Computed values

amorphous SiO<sub>2</sub> surface with an OH density of 4.1 nm⁻², reaction O-H* + HfCp(NMe2)3 → O-Hf(C5H5)(NMe2)2* + HNMe2 (HfCp(NMe2)3 = (cyclopentadienyl)tris(dimethylamido)hafnium) at a full inhibitor layer of trimethoxy(propyl)silane (bound by Si(nPr)(OMe)3 + H* → SiC5H13O2* + CH4O; 2.8 per nm²), less one molecule per cell,, 1.45 nm² supercell, gas pressure 10 Pa
functional: transition-state theory on ωB97M-V//r2SCAN+rVV10
remark: not checked against measurements; from a constrained structure, not a true saddle; one patch of a glass that a learned potential made; the slab has a lower form; the top may be a constrained point on the way into the layer; with estimated vibrations
log10 of the net rate per site in s⁻¹, ignoring competing reactions (150 °C): -5.5
log10 of the net rate per site in s⁻¹, ignoring competing reactions (250 °C): -5.4
log10 of the net rate per site in s⁻¹, ignoring competing reactions (350 °C): -5.3

amorphous Si<sub>3</sub>N<sub>4</sub>, surface groups: 4.3 NH<sub>2</sub>/nm² + 4.3 NH/nm², reaction N-H* + HfCl4 → N-HfCl3* + HCl at a full inhibitor layer of 1,2,4-triazole (bound by triazole + NH2* → C2H2N3* + NH3; 3.4 per nm²), 1.16 nm² supercell, gas pressure 10 Pa
functional: transition-state theory on optB88-vdW//r2SCAN+rVV10
remark: not checked against measurements; its edge-sharing tetrahedra may be unusually reactive; one patch of a glass that a learned potential made; the slab has a lower form; with estimated vibrations
log10 of the net rate per site in s⁻¹, ignoring competing reactions (150 °C): -9.9
log10 of the net rate per site in s⁻¹, ignoring competing reactions (250 °C): -5.5
log10 of the net rate per site in s⁻¹, ignoring competing reactions (350 °C): -4.1